Calculated properties

r2SCAN+rVV10 run on free-standing (101) slab of polar orthorhombic (Pca21) Hf0.5Zr0.5O2 with 8 cation layers, alternating hafnium and zirconium planes, polar direction c, 1 by 2 cell of area 74 Å² in which the positive face gains 1 OH⁻ and the negative face gains 1 H⁺ (remark: not checked against measurements) finished: mean M–(μ_2-O) bond distance on the face with positive bound charge = 2.01 Å, average Bader charge on O atoms bonded to 2 cations at the positively polarized surface = -1.26 e, mean M–(μ_3-O) bond distance on the face with positive bound charge = 2.13 Å, average Bader charge on O atoms bonded to 3 cations at the positively polarized surface = -1.32 e, average cation–OH bond length for 2-fold coordinated OH on the positive polar surface = 2.23 Å, mean atoms-in-molecules (AIM) charge of OH shared by 2 cations on the positively poled face = -0.68 e
r2SCAN+rVV10 run on a free-standing (010) film of 3 cation layers cut from polar orthorhombic (Pca21) ZrO2, polar axis c, bare (remark: not checked against measurements; it may have no barrier to the lower form; only metastable) finished: average bond length of 2-fold coordinated O at the surface with the higher vacuum level = 1.97 Å, mean Bader charge on O atoms coordinated to 2 cations on the higher-vacuum-level face = -1.21 e, average bond length of 3-fold coordinated O at the surface with the higher vacuum level = 2.20 Å, mean Bader charge on O atoms coordinated to 3 cations on the higher-vacuum-level face = -1.36 e
r2SCAN+rVV10 run on free-standing (010)-oriented film of polar orthorhombic HfO2 (Pmn21, 6 cation layers thick), pristine surface, indexed using lattice parameters 3.4, 5.1 and 3.8 Å (remark: not checked against measurements) finished: average bond length of 2-fold coordinated surface O = 1.98 Å, average Bader charge on surface O atoms bonded to 2 cations = -1.25 e, average bond length of 4-fold coordinated surface O = 2.21 Å, average Bader charge on surface O atoms bonded to 4 cations = -1.35 e